compound	symmetry	system	theory	remark	result
InAl₅Co₈Mn₂	P2/m	-	HISS	-	D(E) averaged from about 0.4 eV below to about 0.4 eV above EF 0.248 states/eV per atom; spin polarization P close to the Fermi level -2.70 %; largest single-site spin moment (m_max) 3.879 Bohr magnetons
LiSnAs	R-3m	(10-11) surface, 3.6 Å film	DFT-r2SCAN	doubtful: it includes the strain energy of another functional's geometry	surface formation energy 0.45 J/m²
V2Pt9Zn	P4/mmm	-	DFT-r2SCAN	-	lattice constant a 3.887 Å; cell length c 11.71 Å
CsPS₃	Immm	neutral V_S (4-fold site), 40 atoms per supercell	TASK	-	calculated widest band gap in the vicinity of the Fermi level 2.850 eV; calculated energy gap between occupied and unoccupied states 2.850 eV
BeBaPH	P3m1	-	HISS	-	calculated minimum direct band gap 3.085 eV
wolframite indium orthotantalate	P2/c	Si_O (next to 1 In and 2 Ta), 1 of 16 replaced	DFT-HSE06	-	substitutional energy 7.83 eV
Sn₇GeSi₆	R3m	In_Sn (site 6 of 7), 1 of 21 replaced	r2SCAN+SOC	-	D(E) averaged from about 0.4 eV below to about 0.4 eV above EF 0.116 states/eV per atom
Sc3HfCu2	P4mm	(110) surface, 4.5 Å film	DFT-PBEsol	-	surface formation energy 1.37 J/m²